## orthorhombic InAlRhIrFe2Hf2 (No. 24)
N12 results
volume per atom: 14.9 A^3/atom

## tetragonal CoHf4P (No. 124)
DFT (r2SCAN) results
volume per atom: 17.8 A^3/atom

## In3Ga2As2Sb3 (R3m)
PET-OMat-S (machine-learned potential) results
volume per atom: 31.2 A^3/atom

## tetragonal NbTl2CsSe4 (No. 121)
hybrid DFT (HSE06) results
volume per atom: 35.4 A^3/atom